Formula; Symmetry; Case; Theory; Result
cubic URe2; Fd-3m; -; HSE06; total magnetic moment per atom 0.48 μB/atom
tetragonal PbSn2Mg2Te5; I4mm; uniaxially strained by +3% along [110]; TPSS; V/N 31.7 Å³/atom